DFT results

[rev-vdW-DF2] *Al(CH3)2 + *RhCl3 → *Al(CH3)2Cl + *RhCl2 on the mixed Al/Rh-terminated RhAl(110) surface (remark: this method missed its lab check; close to its periodic image, so may depend on the cell's size; no saddle, as the path falls straight to the products; the top lies below the separated reactants or products): ΔE_max of the proposed path vs. separately adsorbed reactants = -0.27 eV